r²SCAN gives C substituting for Si at the coincidence interface of B20 CoSi(001) with N-terminated TiN(111) (most stable site, one solute atom per 1.15 nm², matched at 6:15 surface cells, rotated by 0°, TiN strained by 1.5% and -2.4%) (remark: an idealized interface, with no sites tried inside the TiN; may not be fully relaxed; the host has moments that may be an artifact; the interface was relaxed in a higher electronic state) a shortest C-N distance from the solute of 1.29 Å, a Bader charge of the C solute of -0.26 e and a Voronoi volume of the C solute of 10.3 Å³.